{"compound": "wurtzite GaN", "system": "Cu_Ga, spin magnetic moments of 1 and 0 μB in charge states -1 and -2, respectively", "method": "DFT-HSE06", "transition level ε(−1/−2) measured from the VBM [eV]": 2.90, "transition level ε(−1/−2) measured down from the CBM [eV]": 0.31}
{"compound": "tetragonal ZrO2", "system": "Si_Zr", "method": "DD-RSH-CAM", "remark": "a charge may not be stable", "transition level ε(0/−2) measured from the VBM [eV]": 6.39, "transition level ε(0/−2) measured down from the CBM [eV]": 0.27}
{"compound": "rutile SnO2", "system": "Mg_Sn", "method": "r2SCAN with HSE06 band edges", "remark": "the host's gap may be too narrow; the carriers probably lie mostly on the host's atoms", "transition level ε(−1/−2) measured from the VBM [eV]": 1.57, "transition level ε(−1/−2) measured down from the CBM [eV]": 1.29}
{"compound": "ScAl7N8", "space_group": "Cm", "system": "Ru on Al's site, an ordered alloy, on the 2a site with 4 N neighbours at a mean 1.91 Å", "method": "r2SCAN with HSE06 band edges", "remark": "less sure for a partly filled d or f shell; an unsure finite-size correction; the carriers may be the host's own; a charge may not be stable; the host's gap may be too narrow", "transition level ε(+3/+2) measured from the VBM [eV]": 0.36, "transition level ε(+3/+2) measured down from the CBM [eV]": 4.99}
{"compound": "Ni adatom defect on a suspended 1T-SnS2 monolayer", "method": "rev-vdW-DF2", "remark": "such values missed their lab check", "transition level ε(+2/+1) measured from the VBM [eV]": -0.87, "transition level ε(+2/+1) measured down from the CBM [eV]": 2.36, "(+2/+1) transition level referenced to vacuum [eV]": -7.82, "transition level ε(+1/0) measured from the VBM [eV]": 0.46, "transition level ε(+1/0) measured down from the CBM [eV]": 1.03, "(+1/0) transition level referenced to vacuum [eV]": -6.49}
{"compound": "m-HfO2", "system": "Rh_Hf, spin-polarized, total moment 1 μB at charge state -2 and 0 μB at charge state -3, not the lowest-energy structure but a metastable one at charge state -2", "method": "HISS", "remark": "this method missed its lab check", "transition level ε(−2/−3) measured from the VBM [eV]": 5.02, "transition level ε(−2/−3) measured down from the CBM [eV]": 1.55}
{"compound": "β-Si3N4", "space_group": "P63/m, No. 176", "system": "P_Si, spin magnetic moments of 0 and 1 μB in charge states +1 and 0, respectively", "method": "DFT-r2SCAN", "remark": "one charge is never the lowest (negative U); this method missed its lab check", "transition level ε(+1/0) measured from the VBM [eV]": 4.01, "transition level ε(+1/0) measured down from the CBM [eV]": 0.98}
{"compound": "zinc-blende InSb", "system": "Zr_In", "method": "DD-RSH-CAM + a hydrogenic model with r2SCAN's band mass", "remark": "an unsure finite-size correction; spin-orbit coupling matters here, and is left out; less sure for a partly filled d or f shell; this method missed its lab check", "transition level ε(+1/0) measured from the VBM [eV]": 0.44, "transition level ε(+1/0) measured down from the CBM [eV]": 0.00}